When a Zn-for-Si substitution (Zn_Si) in zirconium silicate [I4₁/amd] is calculated with r2SCAN (remark: the spin is unsure; this charge state isn't settled), the Zn local moment for q = 0 (PAW sphere) is 0.26 μB.